DFT results

amorphous In-Ga-Zn oxide (In:Ga:Zn = 3:2:1), O atom (bonded to 4 In; 3.24 Å from the defect) at interstitial H (charge +1; as a hydroxyl; nearest metals Ga at 2.4 Å, Ga at 2.6 Å, Ga at 2.6 Å, In at 2.6 Å and In at 2.9 Å) by LAK on r2SCAN geometries (remark: such values missed their lab check; a learned potential made the glass) => ¹⁷O quadrupolar coupling constant C_Q 3.49 MHz